- C on N's site with added H near the interface of pseudomorphic Al0.25Ga0.75N on GaN(0001), 3.6 Å into the Al0.25Ga0.75N from interface 1, the Ga face, (0001), of GaN against Al0.25Ga0.75N: HSE06 hybrid DFT (remark: one site in one model) net spin magnetic moment in charge state 0 0.00 Bohr magnetons
- decomposition of adsorbed Ir(CH₂CHCH₂)(CO)₃ to adsorbed Ir(CO)₃ and adsorbed CH₂CHCH₂ on Ir(111) with 7.4 preadsorbed O atoms per nm², surface cell area 1.61 nm²: optB88-vdW//rev-vdW-DF2 (remark: the same calculation in rev-vdW-DF2 missed its lab check on clean surfaces' barriers; a ligand is bound by another atom than usual; an adsorbed state may be short-lived; the barrier may be far too high, as the path may not begin at the reactant's lowest pose; a lower path, on which other bonds change too, may exist) reaction barrier measured from the adsorbed reactant 1.71 eV